Simulation summary

Ti₃Mg₂ intermetallic (space group R3̄m, #166) (-1.6% biaxial strain in the (0001) plane) was studied in r²SCAN, where its lowest optical phonon at the zone centre (negative if imaginary) equals 169.6 cm⁻¹.